- [SbF4(OH)]²⁻(aq), distorted square pyramid, spin multiplicity 1: B3LYP-D4/C-PCM with no outer waters shortest Sb–F bond length 2.142 Å, largest antimony–fluorine bond distance 2.182 Å, d(Sb–OH) 2.040 Å